## KCrO2 (P63/mmc), (11-20) surface, 7.6 Å film
PBEsol results
remark: not the ground state
magnetization M: 0.75 μB/atom

## PdNi, (11-20) film, about 8 Å thick, with Fe for the outermost Pd
GAM results
magnetization M: 0.99 μB/atom

## PuOI (P4/nmm), nanosheet, 2 monolayers
LDA+U results
magnetization M: 1.67 μB/atom

## NiAgCu₂ (R3̄m), (112̄0) facet, 3.9 Å thick
HSE06 results
magnetization M: 0.23 μB/atom

## Cr₂GaN (R3m)
GAM results
magnetization M: 0.92 μB/atom

## VCrIrSi (F4̄3m), (110) facet, 6.2 Å thick
PBEsol results
remark: doubtful
magnetization M: 0.39 μB/atom

## MnCoFe₄Pt₂Pd₂Ni₂ (Pm)
r²SCAN results
magnetization M: 1.73 μB/atom

## UNi2Sn (Fm-3m), (110) surface, 4.5 Å film
PBEsol results
magnetization M: 0.44 μB/atom